Calculated properties

[RPBE//r²SCAN+rVV10] α-cristobalite SiO2(101) slab terminated by 4.9 single Si–OH groups per nm² of surface, etch step (*O)2(*S)SiF + HF(g) + NH3(g) → (*O)2SiF2 + *SH + NH3(g) (HF breaking the Si-S back bond, with NH3 as the proton's relay; S in place of one of the site's O neighbours), in-plane cell area of 1.63 nm² (remark: r2SCAN+rVV10 missed its lab check on barriers; a proton is already shared or passed in the adsorbed state): E_act (adsorbed reactants → TS) = 1.36 eV, effective activation energy Ea,eff (largest rise from any state to any subsequent state, desorption included) = 1.49 eV